formula	space group	system	theory	remark	result	experiment
Hf₂AlGe₄	#115	W at the Hf position, 1/8 substitution	DFT-PBEsol	-	energy of substitution 2.07 eV	-
Co₃Pt₃Ni₂(100) surface	#71	slab thickness = 3.6 Å	DFT (r2SCAN)	-	electronic DOS in a window of about ±0.2 eV centered on the Fermi energy 0.923 states/eV per atom; spin polarization near the Fermi level -62.13 %; maximum local spin moment 2.255 μB	-
In5Al2As7	P1	neutral In-on-As antisite (site 6 of 7), 28-atom cell	DFT-PBEsol	doubtful	net spin magnetization integrated over the cell 0.360 μB; maximum local spin moment 0.043 μB	-
Au2Ag8In	C2/m	(100) surface, 14.2 Å film	DFT-PBEsol	-	work function φ 4.67 eV	-
Mg₂Au₄Sn	#12	neutral Au vacancy defect (next to 8 Au and 6 Mg), 42-atom simulation cell, with respect to the elemental phases	DFT-PBEsol	doubtful	formation energy E_f 0.73 eV	-
In2GaPAs2	P1	S substituting for P, 1 in 6	WC	-	theoretical HOMO-LUMO energy gap ΔEHL 0.000 eV	-
ordered Cd₀.₁₂₅Hg₀.₃₇₅Zn₀.₅Te	#25	-	optB86b-vdW	-	theoretical HOMO-LUMO energy gap ΔEHL 0.100 eV	-
Rh₂B(010) surface	#62	slab thickness = 7.5 Å	r2SCAN+D3(BJ)	-	theoretical energy band gap 0.00 eV	-
CuAl2-type FeGe₂	-	-	DFT (r2SCAN)	-	electronic DOS in a window of about ±0.4 eV centered on the Fermi energy 0.404 states/eV per atom; spin polarization near the Fermi level -5.14 %; maximum local spin moment 1.993 μB	ordered moment 1 μB (for Fe, 4.2 K, approximate)
Au₃In₄Sn₂	#164	Zn at the Sn position, 1/8 substitution	optPBE-vdW	-	electronic DOS in a window of about ±0.4 eV centered on the Fermi energy 0.347 states/eV per atom	-
MgZrNi	P-62m	-	MVS	-	electronic DOS in a window of about ±0.4 eV centered on the Fermi energy 0.793 states/eV per atom	-
Ba8SiGeBr8	P-1	-	DFT (r2SCAN)	-	electron band mass 0.56 m₀	-
Cs₃K₂AgSb₂	#166	-	DFT-PBEsol	-	V/N 40.1 A^3/atom	-
NbPd₅	#12	Pt at the Pd position (site 2 of 3), dopant: Pt, 20%	DFT (r2SCAN)	-	lattice parameter along the a axis 4.827 Å; b-axis length 8.375 Å; cell parameter along the c axis 4.799 Å; average distance from the dopant site to its 12 nearest neighbors 2.785 Å; volume change per atom 0.517 %	-
SnZr₂STe₄Se	#8	-	HSEsol	-	theoretical energy band gap 0.00 eV	-
ZrPd₂Cu	#59	-	DFT (LDA)	-	electronic DOS in a window of about ±0.4 eV centered on the Fermi energy 0.436 states/eV per atom	-
LaAg₃Zn₂	#191	neutral interstitial La, simulation box of 36 atoms	vdW-DF3-opt1	doubtful: a label or description may not fit the structure that was computed	electronic DOS in a window of about ±0.4 eV centered on the Fermi energy 0.494 states/eV per atom	-
Mg3Y3Rh2Zn	P31m	neutral O interstitial, 27-atom cell, from the pure elements	r2SCAN+rVV10	-	formation energy E_f -4.62 eV	-
Ba₄PtP	-	film, in (001) orientation,, around 10 Å in thickness, indices relative to the ordered structure's axes, outermost Pt exchanged for Au	hybrid DFT (HSE06)	-	work function φ 2.31 eV	-
Li₂BaAs₂	#139	Mg at the Li position, 1/18 substitution	r2SCAN+D3(BJ)-ATM	-	maximum local spin moment 0.029 μB	-
YTaIr₂Sb₂(110) surface	#31	slab thickness = 12.0 Å	hybrid DFT (HSE06)	-	ionisation energy 4.00 eV	-
Si₆GeSn₅	#8	Bi at the Sn position (site 3 of 5), 1/15 substitution	hybrid DFT (HSE06)	-	electronic DOS in a window of about ±0.4 eV centered on the Fermi energy 0.129 states/eV per atom	-
ordered ZnS₀.₂Se₀.₄Te₀.₄	#8	neutral Zn vacancy defect (next to 1 Se and 3 Te), 30-atom simulation cell, with respect to the elemental phases	MS1	doubtful: it includes the strain energy of another functional's geometry	formation energy E_f 2.52 eV	-
MgPb₃S₄	#166	neutral S vacancy defect (next to 6 Pb), 32-atom simulation cell, with respect to the elemental phases	hybrid DFT (HSE06)	doubtful: it includes the strain energy of another functional's geometry	formation energy E_f 2.21 eV	-
Ga5P2AsSb2	Imm2	(010) surface, 8.1 Å film	HISS	-	ionisation energy 5.26 eV	-
TiNbMo₅	#42	-	DFT (r2SCAN)	-	electronic DOS in a window of about ±0.2 eV centered on the Fermi energy 0.799 states/eV per atom	-
CaAgBi	P63mc	(10-10) surface, 12.5 Å film	DFT-PBEsol	-	ionisation energy 4.11 eV	-
SrSc4Ni5	P4/mmm	(110) surface, 6.8 Å film	DFT (r2SCAN)	-	work function φ 3.17 eV	-
Ti₂Pd₂Sn(0001) surface	#166	slab thickness = 9.5 Å	PBEsol+DMFT	-	largest screened d-shell local moment in the paramagnetic phase 0.371 μB; largest instantaneous d-electron local moment 1.692 μB; mass enhancement m*/m 1.343	-
UCuSb₂	#129	-	hybrid DFT (HSE06)	-	electronic DOS in a window of about ±0.2 eV centered on the Fermi energy 0.370 states/eV per atom; spin polarization near the Fermi level 51.52 %; maximum local spin moment 2.216 μB	-
Cd2Hg3STe4	Cm	neutral Hg vacancy (site 3 of 3), 30-atom cell	DFT (r2SCAN)	-	average outward relaxation of the first-neighbor shell around the defect -0.282 Å; maximum atomic displacement in the host lattice 0.376 Å	-
VMo	Pm-3m	(110) surface, 12.9 Å film	HISS+SOC	-	theoretical energy band gap 0.00 eV	-